DFT results

A defect pair of a Sc-on-Al substitution and a Zr-on-Al substitution in aluminium nitride (charge -1, spin 1, about Cs symmetry, nucleus: N with 3 Al at 1.87 to 1.89 Å, 1 Sc at 2.13 Å and 1 Zr at 2.71 Å, 2.71 Å from the atom with the most spin) was studied in PBEsol on HSE06 geometries, where its isotropic hyperfine parameter A_iso of ¹⁴N equals -1.29 MHz, its ¹⁴N anisotropic hyperfine constant b (A∥ = a + 2b) equals 0.57 MHz, its e²Qq/h (¹⁴N) equals -1.19 MHz and its ∫(ρ↑ − ρ↓) dV over the atom's Voronoi cell equals 0.064 electrons.